At the HSE06 on r²SCAN geometries level, an O atom (bonded to 3 In and 1 Zn; to 3 In without the defect; 3.46 Å from the defect) at an O vacancy (charge 0; the missing O was bonded to 2 In and 1 Ga; nearest metals Ga at 1.8 Å, In at 1.8 Å, In at 2.7 Å, Ga at 2.9 Å and Zn at 3.3 Å) in low-density amorphous structure of InGaZnO4 at 5.53 grams per cubic centimetre (remark: such values missed their lab check; a learned potential made the glass) shows a ¹⁷O quadrupolar coupling constant C_Q of 2.00 MHz.